{"compound": "C5H6NO7V3", "space_group": "P21", "method": "r2SCAN+rVV10", "Néel point [K]": 22}